When B on Si's site next to Pt on Si's site in diamond cubic Si in Fd-3m (charge 0, spin 1/2, about C3v symmetry, nucleus: Si with 4 Si at 2.35 to 2.40 Å, 3.64 Å from the atom with the most spin, mean of 3 alike) is calculated with HSE06 (remark: the isotropic part lacks core polarization), the isotropic hyperfine interaction with the ²⁹Si nucleus is -33.5 MHz and the axial component b of the ²⁹Si hyperfine tensor (A∥ = a + 2b) is -5.91 MHz.
When an O vacancy near the interface of amorphous Al2O3 on bixbyite In2O3(001) (4.7 Å into the bixbyite In2O3 from interface 1, at a site bonded to 4 In) is calculated with HSE06 (remark: one site in one model; one charge is only metastable; this method missed its lab check), the vertical level above valence band of bixbyite In2O3 (charge +1 to 0) is 3.10 eV, the energy gained by relaxing the defect in charge state 0 from the geometry of charge state +1 is 0.38 eV, the vertical level above valence band of bixbyite In2O3 (charge 0 to +1) is 2.02 eV, the energy gained by relaxing the defect in charge state +1 from the geometry of charge state 0 is 0.70 eV and the 1D configuration coordinate offset ΔQ, charge states +1/0 is 3.4 amu^½ Å.
When the reaction C2H5S* + H2 → C2H6S + H* at a full inhibitor layer of diethyl sulfide (bound by Et2S → C2H5S* + C2H5*; 2.6 per nm²) on bare Mo(110) (1.54 nm² cell) is calculated with optB88-vdW//r2SCAN+rVV10 (remark: r2SCAN+rVV10 missed its lab check on layers' densities and losses; the reference surface relaxed to a lower form; the saddle may be that of another motion), the reaction barrier from the adsorbed state is 0.66 eV, the ΔETS (vs. separated reactants) is 0.57 eV and the maximum activation energy from any minimum along the reaction path is 1.67 eV.
We ran ωB97M-V/SMD//B3LYP-D4 with no outer waters and a literature proton hydration energy on the aqueous equilibrium [Sn(H2O)6]⁴⁺ ⇌ [Sn(OH)(H2O)5]³⁺ + H⁺ (remark: this method missed its lab check; the method's mean absolute error on like measurements is 4.1 log units) and found that its pKa value at 25 °C is -17.9 and its standard Gibbs free energy of reaction at 25 °C is -102.2 kJ mol⁻¹.
We ran r2SCAN-D4//ωB97X-D3(BJ) on the reaction RhCl(OH)(g) → Rh(OH)(g) + Cl(g) (remark: not checked against measurements) and found that its 0 K bond dissociation energy is 3.72 eV.
When the reaction O-H* + Hf(MeCp)2Me(OMe) → O-Hf(MeCp)2Me* + MeOH (Hf(MeCp)2Me(OMe) = methoxo(methyl)bis(methylcyclopentadienyl)hafnium) at a full inhibitor layer of bis(dimethylamino)dimethylsilane (bound by SiMe2(NMe2)2 + H* → SiC4H12N* + C2H7N; 1.7 per nm²) on non-crystalline HfO2 with 6.7 surface OH groups per square nanometer (1.19 nm² cell) is calculated with rev-vdW-DF2//r2SCAN+rVV10 (remark: not checked against measurements; a product has no bond to the surface, and might desorb; a surface atom is drawn up, over an unknown barrier; one patch of a glass that a learned potential made), the reaction energy to the adsorbed products, relative to the separated reactants is 0.64 eV and the net reaction energy with reactants and products at infinite separation is 1.53 eV.
We ran RPBE//r2SCAN+rVV10 on an inhibitor layer of 1,3-dimethylimidazol-2-ylidene (bound by IMe → C5H7N2* + ½ H2) on clean (110) surface of tungsten (1.48 nm² cell) (remark: r2SCAN+rVV10 missed its lab check on layers' densities and losses; the full layer is bonded otherwise than a lone molecule) and found that its reaction energy per added molecule from 2.7 to 3.4 per nm² is -0.29 eV and its reaction energy per added molecule from 3.4 to 4 per nm² is 1.84 eV.
When an F atom (in HF, which has no bond to the surface; bonded to H; donating an H bond to F) of reacted F2 (split into HF (with H from the slab, with no bond to the surface) and F (on Al)) on AlN(0001) with 75% NH2 and 25% NH3 on the top-layer Al sites (coverage 1.00 per nm²) is calculated with HSE06 ΔSCF on r2SCAN+rVV10 geometries (remark: its lab check passed, but had no case like this; the slab has an unscreened polarization field; the slab's own field lowers the top's lines by roughly 0.55 eV against the substrate's; other products may be lower), the F 1s BE (vs. E_vac of the adsorbate-free surface, one-point calibration to experiment) is 690.64 eV.
We ran r2SCAN on polar orthorhombic (space group No. 29) Hf0.5Zr0.5O2 with Sc on 6.25% of cation sites, compensating V_O on 1.56% and uncompensated V_O on 3.12% of O sites (stress-free, one quasi-random Hf15Zr15Sc2O61 cell, single domain, axis 1 the long one and 3 along the polarization as counted from fluorite) (remark: not checked against measurements) and found that its d33 is -2.5 pm/V, its d31 is -2.9 pm/V, its d32 is -2.0 pm/V, its d15 is -3.1 pm/V, its d24 is 7.5 pm/V and its effective piezoelectric coefficient d33,f of a clamped film along c is -4.01 pm/V.
We ran transition-state theory on PBE0-D3(BJ) with Lindemann falloff on the gas-phase reaction SiF2(CH3)2 → SiF(CH2)(CH3) + HF (remark: the same calculation in ωB97M-V missed its lab check on main-group rates; the saddle lies below the separated products) and found that its log10 k(T, p) in s⁻¹ for T = 300 °C, p = 100 Pa, bath gas N2 is -18.7.
We ran ωB97X-D3(BJ) on the transition state of the gas-phase protolysis Ni(CH2CHCH2)Cp + HCl → NiCpCl + CH3CHCH2 (singlet path) and found that its absolute value of the imaginary frequency is 592 1/cm, its bond length d_Ni–H of the additional bond between the two reacting species is 1.79 Å, its Mayer bond order of the extra nickel–hydrogen bond connecting the two reactant fragments is 0.18 and its Hirshfeld charge of the first reactant fragment is 0.45 e.
We ran PBEsol on a substitutional Ru atom (Ru_Ti) in alpha-titanium in P6_3/mmc (remark: this method missed its lab check) and found that its relaxation volume ΔV_rel is -4.6 Å3, its rate of change of formation energy with (001) in-plane biaxial tensile strain is 21 meV/%, its dE_f/dε for uniaxial stress ∥ [100] (ε > 0 in tension, min. over orientations) is -78 meV/% and its strain sensitivity of the defect formation energy under [100] uniaxial tensile stress, signed maximum over orientations is 48 meV/%.
When HF-mediated Si–N bond scission in the SiCN model cluster Si(NH2)3-N(CH3)SiH3 in water (3 further explicit waters, etchant at 1 mol/L, an alternative to the lowest path found, associative path) is calculated with r2SCAN-D4/SMD//B3LYP-D4 (remark: this method missed its lab check; ωB97M-V's Si-N barriers are far below those from measured etch rates), the maximum Gibbs energy rise from the reactants or any minimum to a later transition state at 25 °C is 54.9 kJ mol⁻¹.
When the aqueous reaction of HF plus H3O⁺ with SiF3-OB(OH)2 (a cluster representing borosilicate glass) that breaks the Si-O bond (3 further explicit waters, etchant at 1 mol/L, its parts already together, associative path) is calculated with PBE0-D3(BJ)/SMD//B3LYP-D4 (remark: this method missed its lab check; a structure keeps a stray imaginary mode), the ΔG(TS2, Si–O formation + H transfer) vs. separated reactants at 25 °C is 38.3 kJ mol⁻¹.
We ran PBE0-D3(BJ)//ωB97X-D3(BJ) on the gas-phase dissociation Mo(PhEt)(CO)3 → Mo(PhEt)(CO)2 + CO (PhEt: ethylbenzene) (remark: not checked against measurements) and found that its 0 K bond dissociation energy is 2.39 eV.
We ran r2SCAN on a Pd substitutional on Ga (Pd_Ga) in gallium(III) nitride (net spin 2 μB at charge +1 and 3 μB at charge 0) (remark: the carrier changes its orbital on the way; from an extrapolated curve; such barriers missed their lab check, and real ones can be far lower) and found that its hole capture barrier Eb (classical, CCD, initial charge state q = 0) is 0.01 eV.